Computed values

Calculations on the (010) surface of Y2ScIn3Se6 (C2/m) (12.0 Å film) with HISS (remark: doubtful: it includes the strain energy of another functional's geometry) yield a γ_surf of 0.64 J/m2. Calculations on Fr₂Tl₃I₅ (C2/m) with PBEsol yield a lowest zone-center optical phonon frequency (negative if imaginary) of 17.12 cm⁻¹. Calculations on copper-site zinc (Zn_Cu) in BaYCuTe₃ (Cmcm) (doped with 16.7% zinc) with vdW-DF-cx yield a calculated width of the largest electronic gap close to EF of 0.602 eV and a calculated HOMO-LUMO gap of 0.000 eV. Calculations on Ba₂Fe₃CuGa₁₀ (Cm) with HSE06 (remark: doubtful) yield a ΔEf of -0.21 eV atom⁻¹. Calculations on V₄N₂PAs (P6̄m2) with PBEsol yield a calculated energy band gap of 0.00 eV. With HSE06, we obtain for Ta₂W₂MoRu₅ (P2/m) a N(E) within ~0.4 eV of EF of 0.385 states/eV per atom. Calculations on the (10-10) surface of ScAl5N6 (P31m) (9.6 Å film) with LDA yield a calculated energy band gap of 3.04 eV. Calculations on a neutral Y interstitial in MgY2S3 (P-3m1) (24-atom cell) with LDA yield a N(E) within ~0.4 eV of EF of 0.396 states/eV per atom. Calculations on Li₂Ba₂ThS₅(100) (C2/m) (12.0-Å-thick slab) with HSE06 yield a γ_surf of 0.49 J/m2. Calculations on Mg₆Bi₂N (Fm3̄m) with PBEsol (remark: without LO-TO splitting) yield a top zone-centre optical mode of 398 cm⁻¹. Calculations on iron-site cobalt (Co_Fe) in V₃Fe (Pm3̄n) (substitution level 1/8) with PET-OMat-S (machine-learned potential) yield an energy of substitution of -0.09 eV. Calculations on Hf3Fe2In (P4/mmm) with PBEsol yield a lattice parameter along the a axis of 3.042 Å and a unit-cell edge length c of 11.06 Å. Calculations on the (11-20) surface of PrAlO3 (R-3c) (5.3 Å film) with r²SCAN yield an ionization potential of 4.39 eV. With vdW-DF2, we obtain for NbNi (P4/nmm) a N(E) within ~0.4 eV of EF of 0.831 states/eV per atom. Calculations on sulfur-site iodine (I_S) (site 3 of 3) in enargite-type Cu₃SbS₄ (substitution level 1/16) with r²SCAN yield a N(E) within ~0.4 eV of EF of 0.321 states/eV per atom. With LDA, we obtain for ZnGa₄Al₅(110) (P2/m) (4.1-Å-thick slab) (remark: doubtful: it includes the strain energy of another functional's geometry) a γ_surf of 0.80 J/m2.